Calculations on Cu5Co2PtNi6 (Cm) with PBEsol yield an average distance from Co to its 12 nearest neighbors of 2.497 angstrom and an average distance from Pt to its 12 nearest neighbors of 2.560 angstrom.
Calculations on the perovskite SrIrO3(1 0 0) surface (11.2 Å thin film) with PBEsol (remark: doubtful: the cells may differ in a second way, such as a distortion that only some of them made, so their differences needn't come from the stated change) yield a density of states within about 0.2 eV of the Fermi energy of 0.773 states/eV per atom.
Calculations on AlBN2 (P-4m2) with HSE06 yield a V/N of 8 Å³/atom.
Calculations on Pt on the Ni site (site 1 of 2) in δ-Ni2Si (substitution level 1/16) with r2SCAN-L yield a density of states within about 0.4 eV of the Fermi energy of 0.400 states/eV per atom.